InGa2P2Sb (Cm); DFT (LDA); average DOS within approximately ±0.4 eV of the Fermi level 0.078 states/eV per atom
SnTaAsO6 (#149); DFT-r2SCAN; calculated lowest direct bandgap 2.216 eV